Compound; Space group; Case; Method; Remark; Pair binding energy (positive when binding is favorable) [eV]
cubic Cu; No. 225; interstitial hydrogen atom paired with a substitutional sulfur atom on the copper site, separated by 3.19 Å, 3 host atoms adjacent to both, 6 Cu around H, 108-site supercell; DFT-r2SCAN; not checked against measurements; 0.022